r²SCAN + T-matrix and Boltzmann transport gives the Nᵢ defect in zinc-blende BP (charge -1, defect conc. 1E20 cm-3, w/o free-carrier scattering) (remark: this method missed its lab check on dopants that give free carriers; may not be converged in the phonon mesh; rough, as an atom is too loosely held to be harmonic) a lattice thermal conductivity at 300 K (with only the defect's force-constant change, as if it had no mass) of 241 W/(m K).
PBEsol on HSE06 geometries gives the Au_Al defect in wurtzite AlN (charge +1, spin 3/2, about C3v symmetry, nucleus: N with 4 Al at 1.89 to 1.93 Å, 3.07 Å from the atom with the most spin) an isotropic ¹⁴N hyperfine coupling a of 1.24 MHz, an axial ¹⁴N hyperfine coupling b (A∥ = a + 2b) of 0.45 MHz, a quadrupole coupling eQVzz/h of ¹⁴N of 0.15 MHz and a net spin on the atom (in its Voronoi cell) of 0.040 electrons.
PBEsol gives the band of the bend of OH bonded to two Hf (the 2nd highest in wavenumber of 7 such; one mode per cell) at the reacting site after the step O-HfCl3* + H2O → O-HfCl2(OH)* + HCl (earlier: HfCl4 binds at O-H and loses Cl as HCl) on OH-terminated amorphous HfO₂ (6.7 OH nm⁻²) (supercell cross-section 1.2 nm²) (remark: such values missed their lab check in r2SCAN+rVV10; one small patch, and a learned potential made the glass; the product may have lower forms) a harmonic wavenumber of 958 cm-1.
r²SCAN+rVV10 gives 3-atom Mg cluster on the Pt(111) surface (most favorable adsorption geometry found, cluster unreacted with the surface) (remark: this method missed its lab check; the program warned about an electronic state) a binding energy per atom against isolated adatoms (positive if bound) of -0.18 eV, an energy to detach one atom as an isolated adatom of -0.26 eV, an energy per atom relative to the bulk metal of -1.51 eV and a binding energy per atom against free atoms (positive if bound) of 3.33 eV.
rev-vdW-DF2 gives the band of the O-H stretch of hydrogen-bonded OH bonded to Ga and In (one mode per cell) at the reacting site before the step O-H* + WF6 → O-WF5* + HF on amorphous InGaZnO4 with 6.9 OH per nm² (1.2 nm² cell) (remark: not checked against measurements; one small patch, and a learned potential made the glass) an infrared intensity (per cell, field normal to the surface) of 7.7 km/mol.
r2SCAN predicts that a Si dangling bond (backed by three O) near the interface of SiO2 on Si(001) (3.1 Å into the amorphous SiO2 from interface 1, total charge 0, reaction: Si-Cl + H2O → Si-OH + HCl) (remark: one path at one site in one model; the products have a lower arrangement; not checked against measurements) has an energy of the final state relative to the neutral passivated site alone and H2O in the gas of -0.37 eV.
PBEsol on HSE06 geometries gives Ca on Ga's site next to Zn on Ga's site in wurtzite GaN (P63mc) (charge -1, spin 1/2, about Cs symmetry, nucleus: N with 2 Ga at 1.92 Å, 1 Zn at 2.03 Å and 1 Ca at 2.23 Å, with the most spin) an isotropic ¹⁴N hyperfine coupling a of 16.8 MHz, an axial ¹⁴N hyperfine coupling b (A∥ = a + 2b) of 23.7 MHz, a quadrupole coupling eQVzz/h of ¹⁴N of 1.86 MHz and a net spin on the atom (in its Voronoi cell) of 0.509 electrons.
RPBE on r²SCAN geometries gives Cd migration by the vacancy mechanism in NiSi (Pnma) (on Si's site, paired with a vacancy of Si, axes b < a < c) (remark: not checked against measurements; an upper bound; activation energies built on it missed their lab check) a migration barrier (along [010]) of 1.38 eV, a upper bound on the migration barrier (in all three dimensions) of 1.62 eV and a top of the highest hop in which the guest moves (above the lowest guest-vacancy pair) of 0.28 eV.
r2SCAN gives an O atom (bonded to 1 In, 1 Ga and 2 Zn; 3.40 Å from the defect) at an O vacancy with one H 2.8 Å away (charge -1; as H on metal; the missing O was bonded to 3 In; the metals nearest to the vacant site are In at 1.6 Å, In at 1.8 Å, In at 2.3 Å, In at 3.2 Å and Ga at 3.6 Å) in amorphous multicomponent oxide with In, Ga and Zn cations in a mole ratio of 3:1:1 (remark: not checked against measurements; a learned potential made the glass; it may ionize in a larger cell; metals trap two of the electrons, and in HSE06 such forms are almost never as stable as charge +1; without the cell's charged background, about 0.2 eV higher per unit of positive charge; with the core hole its sign may differ) an initial-state O 1s binding-energy shift (relative to its element's mean in the defect-free film) of 0.33 eV and an initial-state O 1s binding-energy shift (relative to the same atom without the defect) of -0.07 eV.
HSEsol gives a Li_Mg-Li_Mg pair in cubic Mg1 O1 (#225) (lowest-energy configuration for each charge state) (remark: not checked against measurements) a relaxation volume (charge -1, Fermi level at the valence band top) of 0.3 Å³ and a relaxation volume (charge -1, Fermi level at the conduction band bottom) of -9.8 Å³.
r2SCAN predicts that N on O's site next to S on O's site in β-Ga2O3 (C2/m) (charge +3, at a 3-fold site of O, C1 symmetry, atom: the defect's S, with 1 N, 1 O and 2 Ga as neighbours) has a single-atom (Einstein) wavenumber (stiffest axis, with all other atoms held) of 563 cm-1, a single-atom (Einstein) wavenumber (middle axis, with all other atoms held) of 471 cm-1 and a single-atom (Einstein) wavenumber (softest axis, with all other atoms held) of 402 cm-1.
r2SCAN gives vacancy-assisted tungsten migration in hexagonal N1 Ta1 (#189) (substitutional on the Ta site, paired with V_Ta) a Bader charge of W (at the transition state) of 1.57 e, a magnetic moment of W (at the transition state) of 0 μB, a relaxation volume (at the transition state) of -2.2 Å³ and a shortest W-N distance (at the transition state) of 2.13 Å.
r²SCAN-D4//ωB97X-D3(BJ) gives the gas-phase silylation Mo(CH2CHCH2)Cp(CO)2 + SiH2Cl2 → Mo(SiHCl2)Cp(CO)2 + CH3CHCH2 (remark: not checked against measurements; part of the path wasn't followed, so the barrier may be higher) an activation enthalpy at 298 K (from separated reactants, singlet path) of 86.2 kJ/mol.
r²SCAN+rVV10//rev-vdW-DF2 gives the surface reaction NH₃(ads) → NH₂(ads) + H(ads) on Cp-covered Mo(321) (2.4 Cp nm⁻²) (cell cross-section 1.67 nm^2) (remark: the same calculation in rev-vdW-DF2 missed its lab check on clean surfaces' barriers; the layer has a lower arrangement that the search missed; the clean surface's cell may differ in width) an energy of the transition state less that on the clean surface, both relative to the gas of 0.60 eV.
r²SCAN+rVV10 gives initially adsorbate-free hexagonal La₂O₃(0001) bearing 0.8 adsorbed HF per nm² (1.20 nm^2 surface supercell) (remark: a rebuilt layer, which a real surface needn't reach; from a provisional projection) a mean H-O ICOHP (added H bonded to 1 O) of -9.46 eV and a mean H-O bond order ICOBI (added H bonded to 1 O) of 0.84.
r2SCAN gives an O atom (bonded to 1 In and 3 Zn at 1.92 to 2.28 Å) in amorphous In-Zn oxide (In:Zn = 1:5) (defect-free, quenched sample 3) (remark: such values missed their lab check; a learned potential made the glass) a quadrupole coupling C_Q of ¹⁷O of -2.15 MHz and a field-gradient asymmetry η of 0.52.
optB88-vdW//rev-vdW-DF2 gives the reaction Cu(hfac)(vtms)* → Cu(vtms)* + hfac* on Al-terminated θ-CuAl2(001) precovered with 5.5 C2H5 per nm² (1.83 nm² cell, hfac: hexafluoroacetylacetonate, vtms: vinyltrimethylsilane, SiC5H12) (remark: the same calculation in rev-vdW-DF2 missed its lab check on clean surfaces' barriers; the surface itself rearranges; the layer rearranges into a higher form than its reference, and a lower one may exist; any barrier to entering the layer is left out; no saddle was found on the path) an energy of the proposed path's top relative to the gas-phase reactant of -0.04 eV.
LAK on r²SCAN+rVV10 geometries gives 2H-WS₂:Cl (P63/mmc, [Cl] = 3.7×10²⁰ cm⁻³, 1% of S sites) (3D bulk layered phase, charge-neutral ordered dopants, undoped r2SCAN+rVV10 cell, dopant site with only a mirror plane (m), no spin-orbit) (remark: not checked against measurements; another form is close in energy, and other methods may prefer it) a share of the conduction band edge on Cl of 1.3 % and a spin splitting of the conduction band edge (minority minus majority) of 0.001 eV.
PBEsol predicts that cubic C1 Si1 (#216) (under equibiaxial tensile strain in the (100) plane, relaxed along the normal) (remark: not checked against measurements) has an ideal biaxial strength (first peak of the true stress) of 50.7 GPa and an engineering biaxial strain at the peak stress of 26 %.
HSE06 predicts that an O vacancy with extra SH, near the a-SiO₂/a-InGaZnO₄ interface (0.8 Å into the a-InGaZnO₄ from interface 1) (remark: one site in one model; a lower structure may be missing; the passivant doesn't stay bonded at the defect; includes a wider rearrangement of the stack; an unsure charge correction; not checked against measurements) has a binding energy (positive if bound) relative to a free SH radical (Fermi level at the VBM of amorphous InGaZnO4) of 9.54 eV and a binding energy (positive if bound) relative to a free SH radical (Fermi level at mid-gap of amorphous InGaZnO4) of 4.32 eV.
r²SCAN-D4//ωB97X-D3(BJ) gives the entrance-channel complex of the gas-phase PtF₆ + Ga(CH₃)₃ → Pt(CH₃)F₅ + Ga(CH₃)₂F exchange reaction (spin triplet) (remark: not checked against measurements; strong spin-orbit coupling is left out) an enthalpy at 298 K relative to the separated reactants of -264.7 kJ/mol.
transition-state theory on RPBE with PBEsol's prefactor gives a single Ni adatom at a close-packed step of Ta(110) (remark: the same calculation in r2SCAN+rVV10 missed its lab check on barriers) a rate per path of hopping along the step's foot (25 °C) of 55000 s⁻¹, a rate per path of hopping along the step's foot (100 °C) of 1.9e+06 s⁻¹, a rate per path of hopping along the step's foot (250 °C) of 1.1e+08 s⁻¹ and a rate per path of hopping along the step's foot (400 °C) of 1.1e+09 s⁻¹.
r2SCAN gives an O atom (bonded to 2 In and 2 Zn at 1.95 to 2.31 Å) in amorphous InZnO_x (In/Zn = 1/2) (undefected host, quenched structure no. 3) (remark: such values missed their lab check; a learned potential made the glass) a quadrupole coupling C_Q of ¹⁷O of 2.55 MHz and a field-gradient asymmetry η of 0.27.
r²SCAN+rVV10 gives a Se atom (bonded to 2 H, and to Ir of the surface) of intact adsorbed H2Se on uncovered (111) face of iridium (surface concentration Γ = 0.98 nm⁻²) (remark: at best metastable, as a reacted form is lower) a bond length Se-H of 1.48 Å, a bond length Se-Ir (to the surface) of 2.45 Å and a height above the adsorbate-free surface's top heavy atom of 2.5 Å.